Calculated properties

We ran hybrid DFT (HSE06) on BeMgTe$_2$ (I$\bar{4}$2d, no. 122) and found that its highest principal lattice thermal conductivity at 300 K from the Peierls–Boltzmann equation with the HSE06 hybrid functional is 16.94 W m⁻¹ K⁻¹ and its relative increase in HSE06 κ$_{ph}$ at T = 300 K with all elements monoisotopic is 14.6 %. When the (0001) surface of Ca2TeI2 (R-3m) is calculated with r2SCAN+rVV10, the surface formation energy is 0.09 J m-2. When Zn$_2$PtMn (Pmmn, no. 59) is calculated with r2SCAN, with independent particles, the optical constant k of the film at 193 nm is 1.93, the 193 nm refractive index (RI) of the film is 1.36 and the thickness needed to block 193 nm light to OD 3 is 57 nm. We ran DFT (r2SCAN) on NpY$_2$S$_3$ (I4/mmm, no. 139) and found that its inverse absorption coefficient α⁻¹ at 30.4 nm from time-dependent density functional theory is 19.0 nm, its inverse absorption coefficient α⁻¹ at 58.4 nm from time-dependent density functional theory is 15.4 nm, its TDDFT reflectance at 30.4 nm is 1.57 % and its TDDFT reflectance at 58.4 nm is 6.1 %. When ordered Mg$_{0.2}$Hg$_{0.8}$S (I$\bar{4}$m2, no. 119) is calculated with r2SCAN+rVV10, the heat of formation is -0.48 eV atom⁻¹. When SnHf$_3$O$_8$ (P1, no. 1) (temperature: 300) is calculated with Boltzmann equation in r2SCAN, the average lattice thermal conductivity at 300 K (r2SCAN) is 6.79 W m⁻¹ K⁻¹, the minimum principal component of κ$_{ph}$(300 K) from the BTE at the r²SCAN level is 5.88 W m⁻¹ K⁻¹, the κ$_L$,max/κ$_L$,min at 300 K (r2SCAN, BTE) is 1.25, the average phonon linewidth-to-frequency ratio at 300 K from the Boltzmann transport equation with r2SCAN is 1.71 % and the wave-like tunneling fraction of the lattice thermal conductivity at 300 K from the Boltzmann transport equation with r2SCAN is 4.77 %. We ran Boltzmann equation in r2SCAN+rVV10 on SrW4O12 (Im-3m) and found that its wave-like tunneling fraction of the lattice thermal conductivity at 300 K from the Boltzmann transport equation with r2SCAN is 4.96 % and its average phonon linewidth-to-frequency ratio at 300 K from the Boltzmann transport equation with r2SCAN is 1.37 %. When In$_3$Cd$_2$Li$_3$ (Immm, no. 71) is calculated with r2SCAN+rVV10, the cell volume per atom is 20.1 Å^3/atom. We ran hybrid DFT (HSE06) on Ti$_2$Gd$_2$O$_5$Te$_2$ (I4/mmm, no. 139) and found that its largest atom-resolved magnetic moment is 6.93 Bohr magnetons, its saturation magnetic polarisation J$_s$ is 0.00 T and its energy of the lowest non-ferromagnetic order relative to the ferromagnetic state is -2 meV per magnetic atom. When the (11-20) surface of Mg3WO6 (R-3) is calculated with DFT (r2SCAN), the surface formation energy is 1.13 J m-2. When ScKO$_2$ (R$\bar{3}$m, no. 166) is calculated with hybrid DFT (HSE06), the computed energy band gap is 5.36 eV. When a (112) slab of W$_3$Ta$_5$ (P4/mmm, no. 123) is calculated with r2SCAN+rVV10, the work function Φ is 4.27 eV. We ran DFT (r2SCAN) on Nb$_5$C$_4$ (C2/m, no. 12) and found that its cell volume per atom is 12.3 Å^3/atom. We ran Boltzmann equation in r2SCAN on TaCu$_2$RbS$_4$ (Ama2, no. 40) and found that its isotropic average of the lattice thermal conductivity tensor at 300 K (Boltzmann transport, r2SCAN meta-GGA) is 0.72 W m⁻¹ K⁻¹, its minimum principal component of κ$_{ph}$(300 K) from the BTE at the r²SCAN level is 0.27 W m⁻¹ K⁻¹, its κ$_L$,max/κ$_L$,min at 300 K (r2SCAN, BTE) is 4.86, its average phonon linewidth-to-frequency ratio at 300 K from the Boltzmann transport equation with r2SCAN is 4.03 % and its wave-like tunneling fraction of the lattice thermal conductivity at 300 K from the Boltzmann transport equation with r2SCAN is 12.94 %. We ran DFT (r2SCAN) on MnTmGe (Pnma, no. 62) and found that its G-modulus is 61 GPa and its modulus of elasticity is 149 GPa. When Mo$_5$Cu$_4$O$_{17}$ (P$\bar{1}$, no. 2) is calculated with Boltzmann equation in r2SCAN+U, the off-diagonal share of the phonon thermal conductivity at 300 K in an r2SCAN+U BTE calculation is 40.55 % and the average phonon linewidth-to-frequency ratio at 300 K from the Boltzmann transport equation with r2SCAN+U is 5.45 %. When TiYP (I4/mmm, no. 139) is calculated with DFT (r2SCAN), the computed energy band gap is 0.00 eV. When raspite (PbWO4) (P21/c) is calculated with r2SCAN+rVV10, the magnetization M is 0.00 μB/atom. We ran DFT (r2SCAN) on Cd$_2$MgSe$_3$ (Cc, no. 9) and found that its bulk elastic modulus is 51 GPa. We ran anisotropic Eliashberg theory in r2SCAN on ZrSc$_4$N$_4$ (I4/m, no. 87) and found that its superconducting transition temperature from anisotropic Eliashberg theory in r2SCAN, including any correction for spin-orbit coupling is 0.0 K. When Al$_4$ZnAs$_4$S (R3m, no. 160) is calculated with DFT (r2SCAN), the magnetization M is 0.00 μB/atom. When pyrite-type magnesium ditelluride is calculated with r2SCAN0, the high-frequency dielectric constant ε$_∞$ is 7.39, the frequency of the lowest Γ-point optical mode is 65 cm⁻¹ and the maximum zone-center phonon frequency with LO-TO splitting is 257 cm⁻¹. We ran DFT (r2SCAN) on a (210) slab of CoFeSi (Pnma, no. 62) and found that its work function Φ is 4.68 eV. We ran DFT (r2SCAN) on Ti$_2$Si (I4/mcm, no. 140) and found that its ⟨ε$_2$^inter⟩ (λ = 800–2500 nm) is 34.7, its mean absorption cross section per unit volume of a small sphere in water at wavelengths from 700 to 1350 nm is 4.9 μm² per μm³ and its mean absorption cross section per unit volume of a small sphere in water at wavelengths from 400 to 700 nm is 14.6 μm² per μm³.